Simulation summary

We ran PBEsol on the sulfur-containing Σ75 asymmetric boundary (3 -4 0)/(2 -11 10) (52.2° misorientation) in RuAl (CsCl type) (lowest configuration found in the search, areal density 3.0 solute atoms/nm²) (remark: not checked against measurements; the solute changed the boundary's structure) and found that its average segregation energy per impurity atom with respect to its preferred site in bulk RuAl (negative = favourable) is -3.90 eV.